DFT (PBEsol) gives the solute Mn on the (111) surface of Cu (Fm-3m) (unreconstructed, with the B step (close-packed, with a triangular microfacet), on the vicinal (332) surface with terraces 11.7 Å wide, one Mn per 7.6 Å of step, with Mn attached to the step as an adatom) (remark: converged only to about 0.04 eV) a change in the work function from the clean surface's of -0.22 eV.